{"formula": "NbS8W3", "case": "two-dimensional structure, +2.4% uniaxial strain along the shortest lattice vector, other dimensions fixed", "xc": "GFN1-xTB (tight binding)", "mean density of states in a window of roughly ±0.2 eV centred on EF [states/eV per atom]": 0.496, "strain energy Es [meV per atom]": 4.791, "uniaxial stress (tension positive) [N/m]": 2.143}